At the r2SCAN level, H_i at the Si3N4/Al0.25Ga0.75N interface for both polarities of Al0.25Ga0.75N (N-face (000-1) Al0.25Ga0.75N against Si3N4, interface 2, 5.8 Å into the Al0.25Ga0.75N, neighbours 1 N (charge +1) or 3 Al (charge -1)) (remark: one site in one model; a metastable level in HSE06; the H stays a proton, with its electrons on the stack's own atoms; its depth differs with its charge; the same calculation in HSE06 missed its lab check) shows an ε(0/-1) − E_VBM, Al0.25Ga0.75N of 1.33 eV.